Crystal	Case	Method	Remark	(+5/+4) charge transition level above the VBM of amorphous InGaZnO4 [eV]
oxygen vacancy with incorporated nitrogen near the interface of amorphous SiO2 on amorphous InGaZnO4, model 2	a-SiO2 side of interface 2, d = 0.5 Å	HISS	one site in one model; the passivant doesn't stay bonded at the defect; includes a wider rearrangement of the stack; an unsure charge correction; the same calculation in HSE06 missed its lab check	0.73